PBEsol run on migration of tin in the plane of the coincidence interface between Rh(111) and the Ti-terminated (111) face of TiN, lattices matched 16:13 by surface cells, in-plane rotation 13.9°, TiN lattice strained to fit by -0.4% and -0.4% (remark: the same calculation in r2SCAN missed its lab check; an idealized interface; metastable, as the host can rebuild around the defect) finished: migration barrier of the pair of substitutional Sn and a vacancy on Rh sites (along [-101]) = 2.14 eV, migration barrier of the pair of substitutional Sn and a vacancy on Rh sites (along [1-21]) = 2.14 eV
HSE06 (relaxed in HSE06) run on O_i defect in amorphous In-Zn oxide, cation ratio In:Zn = 1:5 (remark: a learned potential made the glass; not checked against measurements, and a related check on crystals missed) finished: standard deviation over sites of the transition level above valence band (0/-1) = 0.31 eV
rev-vdW-DF2//r2SCAN+rVV10 run on initially unpassivated ZrN(100) with oxygen adsorbed to an areal density of 1.2 atoms/nm², reaction 1/2 O2(g) → O(surface), 0.84 nm² slab cell (remark: not checked against measurements; a rebuilt layer, which a real surface needn't reach) finished: mean reaction energy (from zero up to this coverage) = -3.33 eV
HSE06 run on alpha-quartz SiO2 (P3221), S on O's site next to interstitial O, charge +1, spin 1/2, about C1 symmetry, nucleus: O with 2 Si at 1.61 to 1.62 Å, 2.98 Å from the atom with the most spin finished: isotropic ¹⁷O hyperfine coupling a = -5.81 MHz, axial ¹⁷O hyperfine coupling b (A∥ = a + 2b) = -2.94 MHz, quadrupole coupling eQVzz/h of ¹⁷O = -5.32 MHz, field-gradient asymmetry η = 0.17, net spin on the atom (in its Voronoi cell) = 0.018 electrons, net s spin on the atom (in its PAW sphere) = 0.001 electrons
r2SCAN+rVV10 run on β-Si3N4(0001) with 6.0 NH2/nm² and 6.0 NH/nm², band of the symmetric N-H stretch of hydrogen-bonded NH2 bonded to Hf and Si (one mode per cell) at the reacting site after the step N-H* + HfI4 → N-HfI3* + HI, 1.5 nm² per periodic cell (remark: such values missed their lab check in r2SCAN+rVV10; the product may have lower forms; rough for a hydrogen-bonded group) finished: anharmonic wavenumber (Morse estimate) = 3229 cm-1
r2SCAN-D4/SMD//B3LYP-D4 run on hydrolytic Si–N scission by the acid H3O⁺(aq) in a SiF3-NHSiH3 cluster representing silicon nitride, with 6 extra explicit water molecules and 1 M etchant, via an associative route (remark: this method missed its lab check; no saddle was found, so a constrained structure stands in for it) finished: Gibbs energy of the fourth transition state relative to the separated reactants (Si-N breaks, 25 °C) = -0.7 kJ/mol
r2SCAN run on 4H-SiC (P63mc), vanadium (V, which isn't a vacancy) on Si's site next to a vacancy of C, on the hexagonal site of C and the hexagonal site of Si, net spin 1 μB at charge 0 and 0 μB at charge -1 (remark: the spin is unsure; such values missed their lab check) finished: relaxation energy (charge 0, from the geometry of charge -1) = 0.46 eV, Huang Rhys factor (charge 0, from the geometry of charge -1) = 9.9, effective phonon energy (charge 0, along the 0/-1 configuration coordinate) = 41 meV, relaxation energy (charge -1, from the geometry of charge 0) = 0.51 eV, Huang Rhys factor (charge -1, from the geometry of charge 0) = 9.8, effective phonon energy (charge -1, along the 0/-1 configuration coordinate) = 46 meV
r2SCAN with semicore states run on amorphous indium-gallium oxide (1:2 In:Ga), Ga atom (bonded to 4 O at 1.81 to 1.87 Å), defect-free, melt-quenched sample 8 (remark: such values missed their lab check; a learned potential made the glass) finished: quadrupole coupling C_Q of ⁷¹Ga = 21.9 MHz